First-principles data

According to LDA+U, LaCuO2 (P6_3/mmc, No. 194) has a calculated bandgap of 3.1 eV.